Calculated properties

At the r²SCAN level, NiAl6 in #63 shows a nearest neighbours (Ni–Al) of 2.43 Å.
At the r²SCAN level, Hf2MoB2 in #127 shows a nearest neighbours (B–B) of 1.84 Å, a nearest neighbours (Hf–B) of 2.52 Å and a nearest neighbours (Mo–B) of 2.58 Å.
According to r²SCAN, IrPd3As8 in #148 has an elastic constant (C11) of 202 GPa, an elastic constant (C12) of 94.1 GPa, an elastic constant (C13) of 101 GPa, an elastic constant (C33) of 191 GPa, an elastic constant (C44) of 73.5 GPa and an elastic constant (C14) of 20.1 GPa.
At the r²SCAN level, NiCoAs2S2 in #4 shows a volume of 14.9 Å³ per atom.
At the r²SCAN shifted to the HSE06 gap level, RbK2IrH6 in #225 shows a refractive index at long wavelengths of 1.79, an electronic permittivity of 3.22, a refractive index at 589 nm of 1.83, a Abbe number of 29, an onset of direct absorption at 1 per μm of 5.41 eV and a calculated onset above band gap of 0.69 eV.
According to r²SCAN, Cr2Rh5Ir in #38 has a mean Bader charge (Cr) of 1.04 e, a mean Bader charge (Rh) of -0.30 e and a mean Bader charge (Ir) of -0.58 e.
According to r²SCAN, Zr4C2SbSe in P-6m2 has an interband ε2 (0.5 eV) of 45, an interband ε2 (0.75 eV) of 39, an interband ε2 (1 eV) of 31, an interband ε2 (1.25 eV) of 28, an interband ε2 (1.5 eV) of 24 and an interband ε2 (2 eV) of 15.
At the r²SCAN level, Au5SnSi in #123 shows a states at Fermi level with spin-orbit coupling of 0.33 per eV per atom.
At the r²SCAN level, Y4MgRu3 in #123 shows a width of hyperbolic range of 0.00 eV and a mean interband ε2 from 800 to 2500 nm of 32.
At the r²SCAN level, LiLa2SbO6 in #14 shows an electrons per atom (filled shells, Sb 5p) of 1.0, a band centre from the valence band top (filled shells, Sb 5p) of -3.91 eV, an electrons per atom (filled shells, O 2p) of 4.9 and a band centre from the valence band top (filled shells, O 2p) of -1.58 eV.
At the r²SCAN level, FeCo4 in #166 shows a reflectance (450 nm) of 54 %, a reflectance (550 nm) of 50 %, a reflectance (633 nm) of 50 % and a reflectance (650 nm) of 51 %.
According to r²SCAN, Cs2IrAgH6 in #164 has a mean Bader basin volume (Cs) of 39.8 Å³, a mean Bader basin volume (Ir) of 18.9 Å³, a mean Bader basin volume (Ag) of 23.8 Å³ and a mean Bader basin volume (H) of 9.7 Å³.